DFT results

formula; symmetry; functional; remark; result
NaCo5O3F5; Cm, #8; DFT-PBE; not the ground state; "cell parameter a 10.59 Å; unit-cell parameter b 5.994 Å; lattice parameter c 6.236 Å; crystallographic density Dx 4.649 g/cm3; average nearest-neighbour interatomic distance 1.976 Å; lattice angle β of the conventional cell 123.8 degrees"
W3MoSSe7; P3m1, #156; rev-vdW-DF2; -; "cell parameter a 3.285 Å; lattice parameter c 25.99 Å; crystallographic density Dx 8.427 g/cm3; average nearest-neighbour interatomic distance 2.523 Å; shortest S–neighbor distance in the first coordination shell 2.434 Å; longest S bond length in the first coordination shell 2.434 Å"